DFT results

With PBEsol+D3, we obtain for the monoclinic Lu2Si2O7 (0 1 0) surface [P2_1/c] (5.3 Å film) an electron affinity χ of 2.73 eV.

Calculations on N-site C in tetragonal CuPdBa2N [P4/mmm] (1 in 6) with SCAN+rVV10 yield a mean density of states in a window of roughly ±0.4 eV centred on EF of 0.284 states/eV per atom.

With HISS, we obtain for a neutral Se monovacancy (site 1 of 5) in trigonal ordered In0.875Ga0.125Te0.375Se0.625 [P3m1] (48-atom cell) a calculated maximum gap around the Fermi energy of 0.831 eV and a calculated HOMO-LUMO gap of 0.831 eV.

With DFT-PBEsol, we obtain for the trigonal La2BaSe3 (10-10) surface [P-3m1] (11.3 Å film) a workfunction of 3.33 eV.

With DFT-PBEsol, we obtain for Ga-site Ni in MAX-phase GaTa2C (1 in 8) (remark: doubtful) a substitution energy of 0.91 eV.

Calculations on cubic ZrSr6O8 [Fm-3m] with MS2 (remark: doubtful: it includes the strain energy of another functional's geometry) yield an E_form of -2.96 eV/atom.

Calculations on monoclinic SrAs3 [C2/m] with DFT-r2SCAN yield an average distance between As and its 2 nearest neighbours of 2.458 Å.

Calculations on Ca substituting for La (8-fold site) in SrMg4La5 [P4/mmm] (1 in 20) with HSE12s yield a mean density of states in a window of roughly ±0.4 eV centred on EF of 0.978 states/eV per atom.

With DFT-r2SCAN, we obtain for tetragonal ordered Hf4.5Ti0.5In [P4/mmm] a unit-cell parameter a of 4.409 Å and a c of 13.24 Å.

With DFT-PBEsol, we obtain for a neutral P monovacancy in monoclinic In6P2As3Sb [P2/m] (24-atom cell) a mean density of states in a window of roughly ±0.4 eV centred on EF of 0.368 states/eV per atom.

With DFT-PBEsol, we obtain for Ge-site Pt in cubic Fe3Ge [Pm-3m] (1 in 8) a mean density of states in a window of roughly ±0.4 eV centred on EF of 0.826 states/eV per atom, a spin polarisation of the electronic states near the Fermi level of -35.92 %, a M_tot per cell of 52.83 Bohr magnetons and a largest local magnetic moment (spin contribution) of 2.250 Bohr magnetons.

Calculations on tetragonal Ti4N3 [I4/mmm] with r2SCAN+D3(BJ) yield an E_form of -1.80 eV/atom.

Calculations on the (100) surface of CsCu2Cl2I [P21/m] (21.2 Å film) with DFT-r2SCAN yield an electron affinity χ of 2.08 eV.

Calculations on the orthorhombic Al5AuPtSr (1 0 0) surface [Imm2] (4.1 Å film) with DFT-r2SCAN yield a surface energy γ of 1.22 J/m².

With HSE12s, we obtain for the (10-10) surface of Mg2NiSi [P63/mmc] (7.1 Å film) (remark: doubtful: it includes the strain energy of another functional's geometry) a surface energy γ of 1.36 J/m².

Calculations on a neutral Te antisite on the Ga site (next to 1 In, 1 Se and 2 Te) in a sheet of ordered In0.75Ga0.25Te0.125Se0.875 (32-atom cell) with HISS yield an electron affinity χ of 4.72 eV.